At the DFT-LDA level, Cu$_3$Ag$_3$Sn$_2$In$_2$ [Pm] shows a density of states within about 0.2 eV of the Fermi level of 0.325 states/eV per atom.
According to GGA-PBEsol, Zr$_3$NbIn$_2$C$_2$ [P3m1] has a density of states within about 0.2 eV of the Fermi level of 0.355 states/eV per atom, a shear modulus (Hill average) of 85.30 GPa, a Young's modulus (Hill average) of 211.2 GPa, an elastic constant C11 of 242.8 GPa, an elastic constant C12 of 62.12 GPa and an elastic constant C13 of 91.67 GPa.
According to DFT-LDA, AgCuPS4 [I-4] (-1.5% biaxial strain in the (001) plane) has a density of states within about 0.2 eV of the Fermi level of 0.674 states/eV per atom.
At the DFT-LDA level, PdAuP$_2$ [P$\bar{3}$m1] (at 2 GPa) shows a density of states within about 0.2 eV of the Fermi level of 0.436 states/eV per atom and a mean Fermi velocity of 6.138 10⁵ m/s.
According to GGA-PBEsol, Cr$_3$Fe$_3$Ge$_2$ [R32] (using the Cr$_3$Mo$_3$Ge$_2$ cell parameters) has a density of states within about 0.2 eV of the Fermi level of 1.053 states/eV per atom, a spin polarisation near the Fermi level of 2.37 % and a largest spin moment on one atom of 1.938 μB.
At the SCAN+rVV10 level, NiGaO$_3$ [P6$_3$/mmc] (using the MnGaO$_3$ cell parameters) shows a density of states within about 0.2 eV of the Fermi level of 0.268 states/eV per atom, a spin polarisation near the Fermi level of 100 % and a largest spin moment on one atom of 1.153 μB.
According to rev-vdW-DF2, Ti$_2$SnSe$_6$ [P$\bar{3}$1m] (at 2 GPa) has a density of states within about 0.2 eV of the Fermi level of 0.390 states/eV per atom.
According to GGA-PBEsol, Ni2Ag2Cu3Al3 [Cm] (at 3 GPa) has a density of states within about 0.2 eV of the Fermi level of 0.381 states/eV per atom.